First-principles data

## YFeF5 [C2/c]
r2SCAN+U results
K_0: 93 GPa

## C6H9BrN4O [P-1]
r2SCAN+rVV10 results
occupation n_2p per N atom: 3.4
centroid of the occupied N 2p PDOS (E_VBM = 0): -6.15 eV
occupation n_4p per Br atom: 5.7
centroid of the occupied Br 4p PDOS (E_VBM = 0): -1.09 eV

## VW5Al2 [P-4m2]
r2SCAN meta-GGA results
ω_p: 3.45 eV
rms Fermi velocity ⟨v_F²⟩^(1/2): 4.65 ×10⁵ m/s
product of resistivity and mean free path: 19.8 ×10⁻¹⁶ Ω m²
minimum unscreened plasma frequency: 3.45 eV
Drude plasma energy (maximum over directions): 3.46 eV
resistivity–mean free path product along the best axis: 19.6 ×10⁻¹⁶ Ω m²

## LiCo(SO4)(OH) [P21/c]
r2SCAN+U results
formation enthalpy: -1.69 eV/atom

## CaAu2Zn2Ga [P-3m1]
r2SCAN meta-GGA results
density of states at the Fermi energy including spin-orbit interaction: 0.32 per eV per atom

## ThSnCl6 [P-31c]
r2SCAN+SOC results
valence-band spin splitting Δ_v: 0.00 meV
valence-band spin-splitting strength α_v: 0.00 eV Å
magnitude of the conduction-band spin splitting: 0.00 meV
conduction band spin splitting parameter α_c: 0.00 eV Å

## TaFeCoSn [F-43m]
r2SCAN meta-GGA results
minimum Fe–Sn interatomic distance: 2.65 Å
minimum Ta–Co interatomic distance: 2.65 Å
minimum Ta–Fe interatomic distance: 2.65 Å

## Cs4EuBr6 [R-3c]
HSE06 hybrid DFT results
calculated bandgap: 3.18 eV

## Mg4Pd5Bi [P4/mmm]
r2SCAN meta-GGA results
shear modulus of elasticity: 21.2 GPa
Young's modulus: 59.5 GPa
negative ratio of transverse to axial strain: 0.40
ρ: 8.28 g/cc
incompressibility K: 103 GPa
Ranganathan–Ostoja-Starzewski anisotropy index: 16

## Sn4SbAsTe2 [P2/m], 119Sn Mössbauer spectrum
r2SCAN+rVV10 results
mean isomer shift δ with respect to CaSnO3 or SnO2: 2.91 mm/s

## Mg3In4 [Cmmm]
r2SCAN meta-GGA results
volume-normalized absorption cross section of a small nanosphere in water (400–700 nm): 6.1 μm²/μm³
volume-normalized absorption cross section of a small nanosphere in water (700–1350 nm): 1.8 μm²/μm³

## DyMn12 [I-4m2]
r2SCAN meta-GGA results
remark: 4f moments left out
volume scaling exponent of the magnetic moment: 0.72
incompressibility K: 66.8 GPa